Compound  Space group  Case  Functional  Remark  Result
MoP2  Cmc21  at 6 GPa  r2SCAN meta-GGA  -  average DOS within approximately ±0.2 eV of the Fermi level 0.153 states/eV per atom
CdGa3  Cmmm  +1% uniaxial strain along [010]  DFT (PBEsol)  doubtful: it relaxed to a cell whose proportions differ from the given one's by over 8%  average DOS within approximately ±0.2 eV of the Fermi level 0.343 states/eV per atom; mean Fermi speed 12.11 10⁵ m/s; E(ε) − E(0) 0.210 meV atom⁻¹; axial stress under uniaxial loading (tensile positive) 0.675 GPa
CoTi  #221  -  DFT-LDA  not the ground state  average DOS within approximately ±0.2 eV of the Fermi level 1.326 states/eV per atom; mean Fermi speed 3.258 10⁵ m/s; highest spin magnetic moment among all atomic sites 0.000 μB
GeIn₂Te₄  #166  on the lattice of GeBi2Te4  rev-vdW-DF2  -  average DOS within approximately ±0.2 eV of the Fermi level 0.266 states/eV per atom
Ba₃Ge₄  #71  at 4.5 GPa  DFT (PBEsol)  -  average DOS within approximately ±0.2 eV of the Fermi level 0.517 states/eV per atom
Y₃Si₂C₂  #139  on the lattice of U3Si2C2  HSE06 hybrid DFT  doubtful: it relaxed to a cell whose proportions differ from the given one's by over 8%  average DOS within approximately ±0.2 eV of the Fermi level 0.489 states/eV per atom
ordered Hf₀.₂Ti₀.₈C  #166  +3% uniaxial strain along [11-20]  r2SCAN meta-GGA  -  average DOS within approximately ±0.2 eV of the Fermi level 0.136 states/eV per atom; E(ε) − E(0) 13.02 meV atom⁻¹; axial stress under uniaxial loading (tensile positive) 12.82 GPa
Mo4IrRhCu2  P4/mmm  -4.5% biaxial strain in the (001) plane, other dimensions held  GAM  -  average DOS within approximately ±0.2 eV of the Fermi level 1.066 states/eV per atom; E(ε) − E(0) 108.0 meV atom⁻¹; average of the two in-plane principal stresses (tension taken as positive) -29.26 GPa
DyCu2Pb  Fm-3m  -  DFT-LDA  -  average DOS within approximately ±0.2 eV of the Fermi level 1.929 states/eV per atom; mean Fermi speed 1.394 10⁵ m/s; spin polarisation of the electronic states near the Fermi level -82.26 %; highest spin magnetic moment among all atomic sites 5.062 μB
In₂Pt₂Mg₃  #166  -  HSE06 hybrid DFT  -  average DOS within approximately ±0.2 eV of the Fermi level 0.243 states/eV per atom; G_Hill 27.87 GPa; VRH Young's modulus 76.07 GPa; elastic constant C11 161.5 GPa; elastic constant C12 121.0 GPa; elastic constant C13 38.37 GPa
Sc3InO  Pm-3m  +0.5% uniaxial strain along [111]  LAK  -  average DOS within approximately ±0.2 eV of the Fermi level 0.731 states/eV per atom; E(ε) − E(0) 0.096 meV atom⁻¹; axial stress under uniaxial loading (tensile positive) 0.847 GPa
Pb₇CdBa₂  #115  -  r2SCAN meta-GGA  -  average DOS within approximately ±0.2 eV of the Fermi level 0.462 states/eV per atom
MoVSnS₆  #156  -  TASK  -  average DOS within approximately ±0.2 eV of the Fermi level 0.267 states/eV per atom; spin polarisation of the electronic states near the Fermi level 52.36 %; highest spin magnetic moment among all atomic sites 1.494 μB
In₂B₃N₄As  #44  +4.5% biaxial strain in the (001) plane, other dimensions held  rev-vdW-DF2  doubtful: the k-mesh, or the interpolation on it, may be too coarse  average DOS within approximately ±0.2 eV of the Fermi level 0.249 states/eV per atom
Ni₄CoPd₂  #44  on the lattice of Fe2CoNi4  HSE12s  -  average DOS within approximately ±0.2 eV of the Fermi level 0.283 states/eV per atom; spin polarisation of the electronic states near the Fermi level -27.52 %; highest spin magnetic moment among all atomic sites 2.402 μB
NiPt₄Fe₅  #47  +3.6% biaxial strain in the (001) plane, other dimensions held  HSE06 hybrid DFT  -  average DOS within approximately ±0.2 eV of the Fermi level 0.394 states/eV per atom; spin polarisation of the electronic states near the Fermi level -50.70 %; highest spin magnetic moment among all atomic sites 3.529 μB
PtSn4-type Sn₄Ir  -  -2% uniaxial strain along [001]  vdW-DF2  doubtful  average DOS within approximately ±0.2 eV of the Fermi level 0.379 states/eV per atom
HfRh4Ag2Si  P4/mmm  on the lattice of HfRh4Zn2Si  WC  -  average DOS within approximately ±0.2 eV of the Fermi level 0.566 states/eV per atom
NbPt3  Pm-3m  -  MS2  -  average DOS within approximately ±0.2 eV of the Fermi level 1.324 states/eV per atom; mean Fermi speed 2.535 10⁵ m/s
W4Ru5Al  P4/mmm  on the lattice of Ta4Ru5Al  BEEF-vdW  -  average DOS within approximately ±0.2 eV of the Fermi level 1.191 states/eV per atom
IrGe  #62  -  BLYP  -  average DOS within approximately ±0.2 eV of the Fermi level 0.546 states/eV per atom
W₃Co  #225  -  DFT (PBEsol)  -  average DOS within approximately ±0.2 eV of the Fermi level 1.113 states/eV per atom; mean Fermi speed 2.514 10⁵ m/s; spin polarisation of the electronic states near the Fermi level -13.98 %; highest spin magnetic moment among all atomic sites 1.077 μB
Au₆TaSb  #123  -  r2SCAN meta-GGA  -  average DOS within approximately ±0.2 eV of the Fermi level 0.701 states/eV per atom; elastic constant C11 149.7 GPa; elastic constant C12 126.5 GPa; elastic constant C13 117.7 GPa; elastic constant C33 132.1 GPa; elastic constant C44 -4.73 GPa
Co3Ni2  P4/mmm  +2.25% biaxial strain in the (110) plane, other dimensions held  r2SCAN meta-GGA  -  average DOS within approximately ±0.2 eV of the Fermi level 0.770 states/eV per atom; spin polarisation of the electronic states near the Fermi level -63.15 %; highest spin magnetic moment among all atomic sites 1.977 μB